formula  system  method  remark  result
GeH(GeH₃)(SiH₃)-GeH₃ + H₂O₂ reaction in water (Ge-Ge bond oxidation, SiGe cluster model)  3 further explicit waters, etchant at 1 mol/L, one-step oxidation  PBE0-D3(BJ)/SMD//B3LYP-D4  this method missed its lab check  relative Gibbs energy of the TS referenced to separated reactants (2 Ge-O bonds formed, Ge-Ge bond broken, O-O bond broken, 25 °C) 165.2 kJ/mol
the aqueous cleavage of the Ga-O bond of Ga(OH)2(H2O)-OZn(OH)(H2O)2 (a cluster model of an oxide of In, Ga, Zn or Sn, such as IGZO or ITO) by acid hydrolysis with H3O⁺  3 further explicit waters, etchant at 1 mol/L, hydrolysis  PBE0-D3(BJ)/SMD//B3LYP-D4  this method missed its lab check; includes the metal's uptake of water; the metal may hold too few waters; forms with a further bridge, which can be much lower, were left out  free energy of the activated complex relative to the isolated reactants, new Ga-O bond forming as an old Ga-O bond breaks with H transfer, 25 °C 21.2 kJ/mol
OH⁻ attack on a WO₂(OH)-OWO₂OH cluster representing WO₃ with W–O bond rupture in aqueous medium  2 further explicit waters, etchant at 1 mol/L, hydrolysis  r²SCAN-D4/SMD//B3LYP-D4  this method missed its lab check; in ωB97M-V/SMD it lies below a neighboring minimum, so is no barrier from that side; includes the metal's uptake of water; the metal may hold too few waters; forms with a further bridge, which can be much lower, were left out  Gibbs energy of the activated complex for tungsten–oxygen bond rupture minus that of the isolated reactants at 25 °C -104.2 kJ/mol
oxidation of the Ge–Si bond in the SiGe cluster model GeH(SiH₃)₂-SiH₃ by H₂SO₅ in aqueous solution  3 further explicit waters, etchant at 1 mol/L, its parts already together, one-step oxidation  ωB97M-V/C-PCM//B3LYP-D4  this method missed its lab check; probably too high, as this functional overestimates saddles with a long O-O bond  free-energy barrier relative to infinitely separated reactants, Ge-O forms, Si-O forms, Ge-Si breaks, O-O breaks, H transfer, 25 °C 141.6 kJ/mol
GeH₂(GeH₃)-GeH₃ as a germanium cluster model, Ge-Ge bond oxidized by H₂O₂(aq) with HF(aq)  3 further explicit waters, etchant at 1 mol/L, its parts already together, one-step oxidation  ωB97M-V/SMD//B3LYP-D4  this method missed its lab check; probably too high, as this functional overestimates saddles with a long O-O bond  ΔG‡ relative to separated reactants for 2 Ge-O bonds forming, Ge-Ge bond breaking, O-O bond breaking and 2 H transfers, 25 °C 165.7 kJ/mol
oxidation of the Ge-Ge bond of cluster-model SiGe, GeH(GeH₃)(SiH₃)-GeH₃, by peracetic acid (PAA) in water  3 further explicit waters, etchant at 1 mol/L, one-step oxidation  r²SCAN-D4/SMD//B3LYP-D4  this method missed its lab check  ΔG‡ relative to separated reactants for 2 Ge-O bonds forming, Ge-Ge bond breaking, O-O bond breaking and H transfer, 25 °C 92.1 kJ/mol
the aqueous cleavage of the Ta-O bond of TaO(OH)2-OTaO(OH)2 (a cluster model of Ta2O5) by water  2 further explicit waters, in pure water, hydrolysis  ωB97M-V/C-PCM//B3LYP-D4  this method missed its lab check; in ωB97M-V/SMD it lies below a neighboring minimum, so is no barrier from that side; includes the metal's uptake of water; the metal may hold too few waters; forms with a further bridge, which can be much lower, were left out  Gibbs energy of the activated complex for tantalum–oxygen bond rupture minus that of the isolated reactants at 25 °C -47.5 kJ/mol
Si–Si bond cleavage in the silicon cluster model SiH₃-SiH₃ by HF in water  1 further explicit water, etchant at 1 mol/L, direct path with no adduct  PBE0-D3(BJ)/SMD//B3LYP-D4  this method missed its lab check; a structure keeps a stray imaginary mode  Gibbs energy at 25 °C of the activated complex (forming Si···F, breaking Si···Si, transfer of 2 H) minus that of the isolated reactants 149.0 kJ/mol
OH⁻ attack on a TaO(OH)₂-OTaO(OH)₂ cluster representing Ta₂O₅ with Ta–O bond rupture in aqueous medium  no further explicit waters, etchant at 1 mol/L, hydrolysis  LC-ωPBE-D3(BJ)/SMD//B3LYP-D4  this method missed its lab check; in ωB97M-V/SMD it lies below a neighboring minimum, so is no barrier from that side; includes the metal's uptake of water; the metal may hold too few waters; with so few waters the separated reactants lie too high, so the etchant seems too reactive; forms with a further bridge, which can be much lower, were left out  Gibbs energy of the activated complex for tantalum–oxygen bond rupture minus that of the isolated reactants at 25 °C -50.2 kJ/mol
aqueous cleavage of the Al-O bond of [Al(OH)3-OSi(OH)3]⁻ (a cluster model of a silicate of Al) by water  3 further explicit waters, in pure water, hydrolysis  ωB97M-V/SMD//B3LYP-D4  this method missed its lab check; includes the metal's uptake of water; the metal may hold too few waters; forms with a further bridge, which can be much lower, were left out  Gibbs energy of the activated complex for aluminum–oxygen bond rupture minus that of the isolated reactants at 25 °C 55.0 kJ/mol